Calculated properties

Calculations on the reaction O-H* + TiI4 → O-TiI3* + HI on amorphous SiO2 film surface with an areal OH density of 4.1/nm² (cell footprint 1.45 nm²) with HSE06-D3(BJ)//r2SCAN+rVV10 (remark: r2SCAN+rVV10 missed its lab check on barriers; a lower path may exist; one patch of a glass that a learned potential made; the slab has a lower form) yield a transition-state energy relative to the adsorbed state of 0.44 eV and a transition-state energy referenced to the reactants at infinite separation of -0.63 eV.

With RPBE//r2SCAN+rVV10, we obtain for the reaction O-H* + SiMe2(NMe2)2 → O-SiMe2(NMe2)* + HNMe2 (first ligand exchange) on hydroxylated m-HfO2(-111) (2.3 terminal OH nm⁻², 2.3 bridging OH nm⁻²) (cell cross-section 1.31 nm² parallel to the surface) (remark: r2SCAN+rVV10 missed its lab check on barriers; a higher saddle may lie on the way; a lower path may exist; the barrier may be largely the molecule's release from another site) a forward reaction barrier from the adsorbed state of 0.47 eV, an apparent barrier referenced to separated reactants of 1.24 eV and an overall kinetic barrier for reaction and desorption (largest cumulative climb between any state and a later one) of 1.29 eV.